{"formula": "a free-standing (010) film of 6 cation layers cut from polar orthorhombic (Pca21) ZrO2", "case": "polar axis c, with 2 HF taken up on each face per 27 Å² cell", "xc": "one-shot HSE06 on r2SCAN+rVV10 orbitals and geometries", "remark": "not checked against measurements", "surface energy (mean of both faces, relative to the crystal and free HF at 0 K) [J/m^2]": -0.74, "energy with respect to the bulk monoclinic (P21/c) phase and isolated HF at 0 K [meV per cation]": -143.1, "E(parent bulk) − E(monoclinic P21/c bulk) [meV per cation]": 62.4, "adsorption energy per HF relative to the bare film (negative if favorable) [eV]": -2.079}
{"formula": "TiN(001)/amorphous HfO₂/TiN(001) with an excess of 5.2 O atoms nm⁻²", "case": "Hf atom (bonded to 7 O at 2.04 to 2.25 Å; 3.4 Å into the amorphous HfO2 from the electrode's outer plane) in a stack", "xc": "PBEsol ΔSCF on r2SCAN geometries", "remark": "atoms' shifts narrowly missed their lab check; one small model of the interface; the stack has a lower, rebuilt form; the oxide's binding energies are probably too high", "Hf 4f XPS binding energy difference (solid vs. Fermi level minus gas-phase HfF₄ vs. vacuum level) [eV]": -8.87}
{"formula": "Ta in place of Hf at the 180° domain wall on (100) in polar orthorhombic (Pca21) Hf0.5Zr0.5O2", "case": "with the tetragonal pattern reversed and the polar layers in register, cations ordered in planes that alternate along c, charge +1, defect at (0, 0, 0) of the non-polar parent's cell, one defect per 51 Å² of wall, wall moving with oxygen crossing the cation plane", "xc": "r2SCAN+rVV10", "remark": "not checked against measurements", "domain-wall motion barrier without the defect, for the same wall area [eV]": 0.112}
{"formula": "MgCl₂ surface with (10-14) orientation", "case": "reaction Mg* + Cl* + H2(g) → MgH* + HCl(g) at a top Mg atom (originally bonded to 5 Cl), surface unit cell of 1.56 nm²", "xc": "r2SCAN+rVV10", "remark": "not checked against measurements", "ΔE of ligand uptake [eV]": 2.29}